formula, symmetry, method, remark, energy relative to wurtzite [meV atom⁻¹]
gallium(III) nitride (GaN), P42/mnm, r2SCAN meta-GGA, -, 56.52
zinc-blende beryllium sulphide, F-43m, HSE06+D3(BJ), doubtful: it includes the strain energy of another functional's geometry, -8.08
beryllium telluride (BeTe), P42/mnm, PET-MAD-S 1.6 (machine-learned potential), -, 56.15
B1 aluminum nitride, -, RPA@r2SCAN, -, 151.0
B2 cadmium(II) oxide, -, DFT-LDA, doubtful: it includes the strain energy of another functional's geometry, 244.8
zinc-blende magnesium selenide, -, GGA-PBEsol, -, 5.75